Calculated properties

Crystal & Symmetry & System & Theory & Remark & Result \\
\hline
CsScCl₃ & P6₃/mmc & neutral Sc vacancy (V_Sc), 30-atom cell, from the pure elements & PET-OMAD-S (machine-learned potential) & - & ΔEf -0.20 eV \\
Ta₂O₅ & Cmmm & (010) surface, 6.5 Å film & PBEsol & - & ionization potential (IP) 5.65 eV \\
CaMgCl₄ & C2/m & - & PBE+D3(BJ) & - & theoretical largest gap near EF 5.064 eV; theoretical HOMO-LUMO gap 5.064 eV \\
Hf3Zr2S10 & P-3m1 & neutral S vacancy (site 2 of 5), 45-atom cell & PBE+D3(BJ) & doubtful: the moment doesn't fit the electron count, so bands are partly filled on this k-mesh & theoretical largest gap near EF 0.480 eV; theoretical HOMO-LUMO gap 0.000 eV \\
WCrSi4 & C2/m & (100) surface, 7.7 Å film & PBE & doubtful & work function Φ 4.44 eV \\
AlTaO₄ & C2/m & (110) surface, 3.6 Å film & HSE06@PBE & - & theoretical band gap 5.98 eV \\
Mo₃VS₈ & P-6m2 & Br substitutional on S (Br_S) (site 2 of 4), 12.5% Br & LDA (VWN) & - & total magnetization of the cell 0.000 μ_B; largest atomic spin magnetic moment 0.000 μ_B \\
cubic RbZnF₃ & - & neutral H in an interstitial position (Hᵢ), 35-atom cell & r2SCAN & - & maximum host-atom displacement Δr_max 0.348 Å \\